First-principles data

## Sr2Ca2MgCdP4 in Cm
DFT-HSE06 results
remark: doubtful: it includes the strain energy of another functional's geometry
mixing energy relative to SrCaMgP2 and SrCaCdP2 in the Cmc21 structure: 0.117 meV/atom